formula & space group & case & method & remark & result \\
\hline
monoclinic hafnium(IV) oxide & - & substitutional cadmium on the hafnium site (CdHf), total spin moment of 2 μB in the +2 charge state and 1 μB in the +1 charge state & DD-r2SCAN & the same atoms are lower as another defect; from an extrapolated curve; such values missed their lab check & relaxation energy (charge +2, from the geometry of charge +1) 1.10 eV; Huang Rhys factor (charge +2, from the geometry of charge +1) 35 \\
quartz (silicon(IV) oxide) & No. 154 & sodium interstitial defect (Na$_\text{i}$), N↑ − N↓ equivalent to 1 μB at q = 0 and 0 μB at q = -1, higher-lying local minimum at q = 0 & DD-r2SCAN & one charge is never the lowest (negative U); such values missed their lab check & relaxation energy (charge 0, from the geometry of charge -1) 3.03 eV; Huang Rhys factor (charge 0, from the geometry of charge -1) 130; effective phonon energy (charge 0, along the 0/-1 configuration coordinate) 21 meV; relaxation energy (charge -1, from the geometry of charge 0) 2.46 eV; Huang Rhys factor (charge -1, from the geometry of charge 0) 78; effective phonon energy (charge -1, along the 0/-1 configuration coordinate) 28 meV \\
diamond cubic elemental silicon & No. 227 & substitutional gold atom complexed with a substitutional aluminum atom (AuSi–AlSi), total spin moment of 1 μB in the +1 charge state and 2 μB in the 0 charge state & HISS & the spin is unsure; such values missed their lab check & relaxation energy (charge +1, from the geometry of charge 0) 0.09 eV; Huang Rhys factor (charge +1, from the geometry of charge 0) 6.0; effective phonon energy (charge +1, along the +1/0 configuration coordinate) 16 meV; relaxation energy (charge 0, from the geometry of charge +1) 0.11 eV; Huang Rhys factor (charge 0, from the geometry of charge +1) 6.8; effective phonon energy (charge 0, along the +1/0 configuration coordinate) 16 meV \\
beta-Si3N4 & P63/m & P on Si's site next to interstitial H, net spin 1 μB at charge +1 and 0 μB at charge 0 & HISS & it has rearranged away from the named sites; one charge is never the lowest (negative U); such values missed their lab check & relaxation energy (charge +1, from the geometry of charge 0) 1.25 eV; Huang Rhys factor (charge +1, from the geometry of charge 0) 19; effective phonon energy (charge +1, along the +1/0 configuration coordinate) 59 meV; relaxation energy (charge 0, from the geometry of charge +1) 1.52 eV; Huang Rhys factor (charge 0, from the geometry of charge +1) 22; effective phonon energy (charge 0, along the +1/0 configuration coordinate) 65 meV \\
4H-carborundum & No. 186 & titanium interstitial defect (Ti$_\text{i}$), total spin moment of 0 μB in the +4 charge state and 1 μB in the +3 charge state & DFT-r2SCAN & an unsure charge correction; one charge would lose its carrier to a band; such values missed their lab check & relaxation energy (charge +4, from the geometry of charge +3) 0.39 eV; Huang Rhys factor (charge +4, from the geometry of charge +3) 7.1; effective phonon energy (charge +4, along the +4/+3 configuration coordinate) 48 meV; relaxation energy (charge +3, from the geometry of charge +4) 0.41 eV; Huang Rhys factor (charge +3, from the geometry of charge +4) 7.2; effective phonon energy (charge +3, along the +4/+3 configuration coordinate) 49 meV \\